First-principles data

compound	functional	remark	lg(k_rev/s⁻¹) at 300 °C, site-normalised, unit coverages
reaction CH3OH* + O* → CH3O* + OH* on the Mo(321) surface	harmonic transition-state theory on rev-vdW-DF2	this method missed its lab check on barriers; no saddle was found on the path	4.6